TiN/HfO2 (1.8 nm)/SiO2 (0.4 nm) with 3 N in the oxygen plane | PBEsol | work of separation per unit area: 7.44 J/m^2